We ran r²SCAN on LaNi<sub>2</sub>Pt<sub>3</sub> in No. 191 and found that its density is 13.84 g/cm³, its energy above competing phases is -15 meV/atom, its cohesive energy is 5.76 eV/atom and its states at Fermi level is 0.76 per eV per atom. When NaGdHg<sub>30</sub>Se<sub>8</sub>S<sub>24</sub> in No. 8 is calculated with r2SCAN+rVV10, the density is 7.47 g/cm³, the energy above competing phases is 67 meV/atom and the cohesive energy is 2.22 eV/atom. We ran r²SCAN on Zr<sub>2</sub>Si<sub>3</sub> in No. 51 and found that its density is 5.18 g/cm³, its energy above competing phases is 3 meV/atom, its cohesive energy is 5.86 eV/atom and its states at Fermi level is 0.23 per eV per atom. When Ta3Sb5O16 in P-1 is calculated with GGA-PBEsol, the density is 7.23 g/cm³ and the energy above competing phases is 2 meV/atom. We ran r2SCANh on Zn<sub>2</sub>ScTi<sub>2</sub>TaO<sub>10</sub> in No. 57 and found that its density is 5.30 g/cm³ and its energy above competing phases is 42 meV/atom. We ran r²SCAN on NaZrNbSi<sub>2</sub>As<sub>2</sub> in No. 107 (nonmagnetic calculation) and found that its density is 5.11 g/cm³, its cohesive energy is 4.73 eV/atom and its states at Fermi level is 0.269 per eV per atom. We ran r²SCAN on CaGdTl<sub>2</sub> in No. 123 and found that its density is 8.94 g/cm³, its energy above competing phases is 17 meV/atom, its cohesive energy is 3.06 eV/atom and its states at Fermi level is 0.54 per eV per atom. We ran r2SCAN+rVV10 on HgPd<sub>2</sub>Te<sub>6</sub> in No. 148 and found that its density is 8.43 g/cm³, its cohesive energy is 2.97 eV/atom and its states at Fermi level is 0.412 per eV per atom.